Computed values

compound	space group	system	method	remark	result	experiment
cubic perovskite STO	-	La incorporated on the Sr sublattice, 1 out of 8	rSCAN	-	theoretical widest gap near the Fermi level 2.415 eV; theoretical gap between filled and empty levels 0.000 eV	undoped SrTiO3 (Pm-3m): band gap = 3.2 eV (bulk)
ordered Hf$_{0.5}$Ti$_{0.5}$O$_2$ (001)	P$\bar{4}$2$_1$m, No. 113	film thickness 18.5 Å	revPBE	-	ionization potential 4.8 eV	-
ordered W$_{0.5}$Mo$_{0.5}$SSe	Pm, No. 6	-	SevenNet-l3i5+D3(BJ) (machine-learned potential)	-	formation energy -0.8 eV/atom	-
Ti4Si3Ge	P2/m	Al substituting for Si (site 2 of 3), under -1% of biaxial strain in the (001) plane (on the ordered crystal's own axes), 16.7% Al	RPBE	-	density of states within about 0.4 eV of the Fermi level 0.642 states/eV per atom	-
RbBr	-	(001) film, about 10 Å thick, with Cs for the outermost Rb	vdW-DF-C09	-	theoretical band gap 4.8 eV	-
Cr$_3$TaCN$_3$ (11$\bar{2}$0)	P3m1, No. 156	film thickness 6.9 Å	DFT (r2SCAN)	doubtful	work function 4.0 eV	-
FePtNi	Cm, No. 8	neutral Pt antisite on the Fe site (next to 3 Fe, 6 Ni and 3 Pt), 36-site supercell, all Δμ = 0 relative to the elemental phases	DFT-PBE	-	formation energy -0.1 eV	-
ScVAs2Br2	Pm	sheet, 1 layer	rev-vdW-DF2	-	theoretical smallest direct gap 0.691 eV	-
B27 titanium monosilicide (001)	-	film thickness 7.5 Å	DFT-PBEsol	-	density of states within about 0.2 eV of the Fermi level 1.068 states/eV per atom	-
ScGa3O6	R3	neutral Ga-on-Sc antisite, 40-atom cell, from the pure elements	DFT-PBE	-	formation energy 4.2 eV	-
GeSi$_2$N$_4$	P2$_1$/m, No. 11	neutral N vacancy (site 1 of 4), 28-site supercell, all Δμ = 0 relative to the elemental phases	PET-OMat-S (machine-learned potential)	-	formation energy 3.8 eV	-
ordered Mg$_{0.5}$Cd$_{0.5}$I$_2$	C2/m, No. 12	-	rVV10	doubtful	hole mass (harmonic mean over directions) 0.784 m_e	-
TaSiC$_2$	P3m1, No. 156	Ti incorporated on the Ta sublattice (site 1 of 2), +1.5% biaxial strain in the (0001) plane (indexed on the ordered cell), 1 in 8	DFT-PBEsol	doubtful: it includes the strain energy of another functional's geometry	substitution energy -0.7 eV	-
chalcopyrite copper aluminum disulfide (110)	-	film thickness 5.6 Å	DFT-PBE	-	ionization potential 5.7 eV	-
tungsten ditelluride	-	Nb incorporated on the W sublattice in a sheet, x_Nb = 12.5%	DFT-PBE	-	work function 4.6 eV	-
Li$_2$CoNiO$_4$	Imma, No. 74	-	DFT-PBEsol	-	density of states within about 0.4 eV of the Fermi level 0.302 states/eV per atom; spin polarisation near the Fermi level 66.81 %; largest spin moment on one atom 0.795 μB	-